Within r2SCAN+rVV10, K2MgMo4O16Zr (100) [C2/m, #12] is found to have an IP of 6.82 eV.
The (10-2) surface of Ag2PbS3 [P21/c] was studied in DFT-r2SCAN, where its IP equals 5.25 eV.
Within DFT-r2SCAN, La2MgMnO6 (10-14) [R-3, #148] is found to have an IP of 6.04 eV.
Within r2SCAN+rVV10, the (011) surface of Sn2P2Se6 [P21/c] is found to have an IP of 5.60 eV.